Calculated properties

Calculations on FeTaP2I2 in P-6m2 with DFT-LDA yield a magnetization M of 0.19 μB per atom.